TiCu3Au2 in I4/mmm
functional: r2SCAN
cell volume per atom: 14.7 Å3/atom